DFT results

According to DFT-r2SCAN, CuCoHf₂ in Fm3̄m, #225 has a mean Bader atomic volume of hafnium of 14.7 Å³, a mean Bader atomic volume of cobalt of 18.7 Å³ and a mean Bader atomic volume of copper of 17.2 Å³.
According to DFT-r2SCAN, Y₈C₃As₂ in C2/m, #12 has a mean energy of the filled arsenic 4p states measured from the Fermi level of -2.87 eV.
According to r2SCAN+rVV10, In2UTe3 in C2/m has a mean Bader charge on indium atoms of 0.54 e, a mean Bader charge on uranium atoms of 1.68 e and a mean Bader charge on tellurium atoms of -0.92 e.
According to DFT-r2SCAN, Zn₁₇Ca₂ in R3̄m, #166 has a Zn 3d PDOS per atom integrated over occupied states of 10 and a mean energy of the filled zinc 3d states measured from the Fermi level of -7.72 eV.
According to DFT-r2SCAN, Sr5Mg4In in P4/mmm has a mean atomic volume of 36 Å^3/atom.
According to r2SCAN+rVV10, BePaBaAs₃ in P2₁/m, #11 has a formation energy from the elements of -1.0 eV/atom.
According to DFT-r2SCAN, strontium metaborate in Pbcn, #60 has an energy separation between the two highest valence bands of 0.00 eV.
According to DFT-r2SCAN, Sc2InSb in I-4m2 has a C11 of 128 GPa, a C12 of 94.2 GPa, a C13 of 26.3 GPa, a C33 of 131 GPa, a C44 of 39.9 GPa and a C66 of 84.3 GPa.